r2SCAN predicts that the (0001) surface of GdNi5 in P6/mmm has a specific surface energy of 2.19 J m⁻². r2SCAN predicts that the (101) surface of thallium mercury selenide TlHgSe in No. 12 has a specific surface energy of 0.18 J m⁻². r2SCAN predicts that the (001) surface of scandium cobalt iridium arsenide Sc16Co24Ir7As in No. 12 has a specific surface energy of 2.07 J m⁻². r2SCAN+rVV10 gives the (10-2) surface of ordered Mg0.6Hg0.4Se in No. 5 a specific surface energy of 0.50 J m⁻². r2SCAN predicts that the (100) surface of zircon-type scandium vanadate in No. 141 has a specific surface energy of 0.60 J m⁻². PBEsol predicts that the (21-30) surface of Zr5Sn3C in P63/mcm has a specific surface energy of 1.65 J m⁻². r2SCAN predicts that the (101) surface of BaS3 (barium trisulfide) in No. 113 has a specific surface energy of 0.37 J m⁻². r2SCAN gives the (100) surface of Na2U2O7 (sodium diuranate) in No. 12 a specific surface energy of 0.51 J m⁻². r2SCAN gives the (130) surface of cesium nickel arsenide Cs2NiAs2 in No. 63 (non-spin-polarized) (remark: may be polar) a specific surface energy of 0.30 J m⁻². r2SCAN+rVV10 predicts that the (010) surface of Ag2SiSeS2 in Imm2 has a specific surface energy of 0.38 J m⁻². r2SCAN+rVV10 gives the (10-17) surface of FeSb2Se4 in No. 166 a specific surface energy of 0.28 J m⁻². r2SCAN predicts that the (01-15) surface of Mn3Pd5Sn2 intermetallic in No. 166 has a specific surface energy of 1.37 J m⁻². r2SCAN gives the (001) surface of lithium titanium oxide LiTi2O4 in No. 12 a specific surface energy of 0.68 J m⁻². r2SCAN+U+rVV10 predicts that the (1-12) surface of LaNi4Sb3O12 in P1 (remark: may be polar) has a specific surface energy of 1.36 J m⁻². r2SCAN gives the (10-11) surface of calcium nickel silicide CaNi6Si4 in No. 187 (non-spin-polarized) a specific surface energy of 1.66 J m⁻². r2SCAN gives the (001) surface of lead bismuth vanadium oxide PbBiVO5 in No. 12 a specific surface energy of 0.51 J m⁻².